First-principles data

r2SCAN run on (001) Ag2HfMgO4 surface in C2/c, no. 15 finished: surface formation energy = 0.90 J/m2
r2SCAN run on Ba2In2O5 in Pbam, (010) surface finished: surface formation energy = 0.84 J/m2
r2SCAN run on (10-17) B4Ni surface in R-3m, no. 166, spin-restricted finished: surface formation energy = 2.25 J/m2
r2SCAN run on (301) FeIr8 surface in I4/mmm, no. 139 finished: surface formation energy = 2.43 J/m2
r2SCAN run on (0001) Co3CsO6 surface in P63/mcm, no. 193 (remark: may be polar) finished: surface formation energy = 0.72 J/m2
r2SCAN+rVV10 run on (101) stannite Cu2HgSiTe4 surface finished: surface formation energy = 0.49 J/m2
r2SCAN run on (001) Al2Ca4GaO10Sc surface in P21/c, no. 14 finished: surface formation energy = 1.42 J/m2
r2SCAN run on (110) As2CdMg2 surface in Ibca, no. 73 finished: surface formation energy = 0.65 J/m2
r2SCAN run on (102) Al3CuN5P surface in P21, no. 4 finished: surface formation energy = 1.95 J/m2
r2SCAN run on Ti3W3Be4Si2 in Amm2, (211) surface finished: surface formation energy = 2.98 J/m2
r2SCAN run on CaSi2B2O8 in Pnma, (201) surface finished: surface formation energy = 0.85 J/m2
r2SCAN+rVV10 run on (001) BrCl4IK2PbSn surface in P-1, no. 2 finished: surface formation energy = 0.21 J/m2
r2SCAN+rVV10 run on KLaTe2 in R-3m, (10-17) surface finished: surface formation energy = 0.44 J/m2
r2SCAN+U run on majindeite (Mg2Mo3O8), (10-13) surface plane (remark: may be polar) finished: surface formation energy = 1.45 J/m2
r2SCAN run on (101) IrP3Si surface in Pc, no. 7 (remark: may be polar) finished: surface formation energy = 1.53 J/m2
r2SCAN+U run on (20-1) Al3MoO6 surface in P21/m, no. 11 finished: surface formation energy = 1.14 J/m2
PBEsol run on (221) CsCl-type InRh surface in Pm-3m, no. 221 finished: surface formation energy = 1.51 J/m2
PBEsol run on (11-21) Bi4PdPt3 surface in P-3m1, no. 164 finished: surface formation energy = 0.83 J/m2
r2SCAN run on (110) IrPRh surface in P42/mmc, no. 131 finished: surface formation energy = 1.96 J/m2
r2SCAN run on (001) O24PdSn5Sr12 surface in P-1, no. 2 finished: surface formation energy = 0.79 J/m2
r2SCAN run on TiMoC2 in R3m, (01-15) surface finished: surface formation energy = 2.85 J/m2
r2SCAN run on (2-1-16) BrCdF15Pd7 surface in R3, no. 146 (remark: perhaps lowered by a distortion) finished: surface formation energy = 0.64 J/m2
r2SCAN run on (10-10) PtRuSn2 surface in P-3m1, no. 164 finished: surface formation energy = 1.21 J/m2
r2SCAN+rVV10 run on (10-11) CuPt-ordered AsGa2Sb surface in R3m, no. 160 finished: surface formation energy = 0.79 J/m2